Calculated properties

r2SCAN-D4//ωB97X-D3(BJ) gives IrH(PF3)4 + CH3 → Ir(PF3)4 + CH4 (abstraction, gas phase) (remark: the same calculation in ωB97M-V missed its lab check on transition metals' reaction enthalpies; strong spin-orbit coupling is left out) a ΔrH(298 K) of -86.0 kJ mol⁻¹.
r2SCAN-D4//ωB97X-D3(BJ) predicts that the gas-phase ligand exchange NiCl2 + SiH3N(CH3)2 → Ni(N(CH3)2)Cl + SiH3Cl (remark: not checked against measurements) has a ΔrH(298 K) of 6.3 kJ mol⁻¹.